According to r²SCAN, an In atom (bonded to 6 O; 2.61 Å from the defect) at interstitial H (charge -1; as a hydroxyl; nearest metals In at 2.4 Å, Zn at 2.5 Å, Zn at 2.5 Å, In at 2.6 Å and Zn at 3.4 Å) in amorphous In-Zn-O with In:Zn = 1:2 (remark: such values missed their lab check, which had only other elements; a learned potential made the glass; it may ionize in a larger cell; metals trap two of the electrons, and in HSE06 such forms are almost never as stable as charge +1) has a quadrupole coupling constant C_Q of ¹¹⁵In of 95 MHz and an EFG asymmetry parameter η of 0.85.

According to G0W0@ωB97X-D3(BJ)//ωB97X-D3(BJ), gaseous HfCl3(OtBu) (name: (tert-butoxo)trichlorohafnium) (remark: not checked against measurements) has an ionization energy of occupied level 7, counted from the highest, degenerate levels grouped of 13.5 eV, an ionization energy of occupied level 8, counted from the highest, degenerate levels grouped of 13.7 eV, an ionization energy of occupied level 9, counted from the highest, degenerate levels grouped of 14.1 eV, an ionization energy of occupied level 10, counted from the highest, degenerate levels grouped of 14.6 eV, an ionization energy of occupied level 11, counted from the highest, degenerate levels grouped of 16.0 eV and an ionization energy of occupied level 12, counted from the highest, degenerate levels grouped of 16.6 eV.

At the r²SCAN level, N on the O site in o-hafnia in Pca2<sub>1</sub> (at the O site with 3 Hf neighbors (average distance 2.10 Å), spin moment 0 μB in the +1 charge state and 1 μB in the 0 charge state) (remark: a lower electronic state was found; such energies were too low in their lab check) shows a vertical transition energy for radiative electron capture, initial charge state +1 of 0.08 eV and a vertical photoionization energy for hole emission from charge state +1 of 4.85 eV.

At the B3LYP-D4/C-PCM level, Hf(OH)F<sub>2</sub>–OHf(OH)<sub>3</sub> in aqueous solution (reactant, before attack at the bond written as a dash) shows an internuclear distance of the scissile Hf–O bond to the leaving group of 1.943 Å.